Formula & Case & Functional & Remark & Result \\
\hline
bare (0001) face of ruthenium & reaction HfCl4 → HfCl3* + Cl* at a full inhibitor layer of ethanol (bound by EtOH → C2H5O* + ½ H2; 5.7 per nm²), less one molecule per cell,, 1.57 nm² cell, gas at 10 Pa & transition-state theory on r2SCAN+rVV10 & not checked against measurements; a higher saddle may lie on the way; an unconfirmed saddle; the inhibitors move aside, over an unknown barrier; with estimated vibrations & log10 of the site-normalized net reaction rate in s⁻¹ at 150 °C, with competing channels neglected 4.2; log10 of the site-normalized net reaction rate in s⁻¹ at 250 °C, with competing channels neglected 4.1; log10 of the site-normalized net reaction rate in s⁻¹ at 350 °C, with competing channels neglected 4.0 \\
methylated a-SiO2 slab modeling SiOCH, bearing 2.8 Si-CH3 groups and 1.4 OH groups per nm² & reaction C4H12NSi* + H2O → C4H13NOSi + H* at a full inhibitor layer of bis(dimethylamino)dimethylsilane (bound by SiMe2(NMe2)2 + H* → SiC4H12N* + C2H7N; 0.7 per nm²), 1.45 nm² cell, gas at 10 Pa & transition-state theory on HSE06-D3(BJ)//r2SCAN+rVV10 & r2SCAN+rVV10 missed its lab check on layers' densities and losses; one patch of a glass that a learned potential made; the slab may have a lower form & log10 of the site-normalized net reaction rate in s⁻¹ at 150 °C, with competing channels neglected -17.4; log10 of the site-normalized net reaction rate in s⁻¹ at 250 °C, with competing channels neglected -14.1; log10 of the site-normalized net reaction rate in s⁻¹ at 350 °C, with competing channels neglected -11.9; log10 of the site-normalized net reaction rate in s⁻¹ at 450 °C, with competing channels neglected -10.2 \\
amorphous Si3N4 with 4.3 NH2 and 4.3 NH per nm² & reaction Mo(CO)6 → Mo(CO)5* + CO at a full inhibitor layer of 1,2,4-triazole (bound by triazole + NH2* → C2H2N3* + NH3; 3.4 per nm²), less one molecule per cell,, 1.16 nm² cell, gas at 10 Pa & transition-state theory on r2SCAN+rVV10 & not checked against measurements; its edge-sharing tetrahedra may be unusually reactive; one patch of a glass that a learned potential made; the slab has a lower form; with estimated vibrations & log10 of the site-normalized net reaction rate in s⁻¹ at 150 °C, with competing channels neglected -11.8; log10 of the site-normalized net reaction rate in s⁻¹ at 250 °C, with competing channels neglected -9.6; log10 of the site-normalized net reaction rate in s⁻¹ at 350 °C, with competing channels neglected -8.1 \\
bare (110) face of tungsten & reaction [C5H14NSi]* + Si2Cl6 → Cl* + [C5H14NSi]Si(SiCl3)Cl2* at a full inhibitor layer of (dimethylamino)trimethylsilane (bound by SiMe3(NMe2) → SiC5H14N* + ½ H2; 2.0 per nm²), 1.48 nm² cell, gas at 10 Pa & transition-state theory on r2SCAN+rVV10 & not checked against measurements; an unconfirmed saddle; the product can fall back, so it assumes a further step that takes 1 s; with estimated vibrations & log10 of the site-normalized net reaction rate in s⁻¹ at 250 °C, with competing channels neglected -13.2; log10 of the site-normalized net reaction rate in s⁻¹ at 400 °C, with competing channels neglected -13.5; log10 of the site-normalized net reaction rate in s⁻¹ at 550 °C, with competing channels neglected -13.6 \\
amorphous Al2O3 with 7.2 OH per nm² & reaction O-H* + MoCl5 → O-MoCl4* + HCl at a full inhibitor layer of 1-octanethiol (bound by OctSH + OH* → C8H17S* + H2O; 4.5 per nm²), less one molecule per cell,, 1.11 nm² cell, gas at 10 Pa & transition-state theory on optB88-vdW//r2SCAN+rVV10 & not checked against measurements; no saddle was found; one patch of a glass that a learned potential made; the products lie above the transition state; the slab has a lower form; with estimated vibrations & log10 of the site-normalized net reaction rate in s⁻¹ at 250 °C, with competing channels neglected -7.8; log10 of the site-normalized net reaction rate in s⁻¹ at 400 °C, with competing channels neglected -5.7; log10 of the site-normalized net reaction rate in s⁻¹ at 550 °C, with competing channels neglected -4.4 \\
hydroxylated (-111) surface of monoclinic HfO2 with terminal and bridging OH coverages of 2.3 and 2.3 nm⁻², respectively & reaction aniline → NHPh* + H* (by N-H scission), 1.31 nm² cell, gas at 10 Pa & transition-state theory on HSE06-D3(BJ)//r2SCAN+rVV10 & r2SCAN+rVV10 missed its lab check on sticking probabilities; the adsorbed and transition states count from slightly different forms of the surface; the product can fall back, so it assumes a further step that takes 1 s; the reference surface relaxed to a lower form; the surface rearranged as it relaxed; with estimated vibrations & log10 of the site-normalized net reaction rate in s⁻¹ at 150 °C, with competing channels neglected -6.8; log10 of the site-normalized net reaction rate in s⁻¹ at 250 °C, with competing channels neglected -5.4; log10 of the site-normalized net reaction rate in s⁻¹ at 350 °C, with competing channels neglected -5.0; log10 of the site-normalized net reaction rate in s⁻¹ at 450 °C, with competing channels neglected -6.0 \\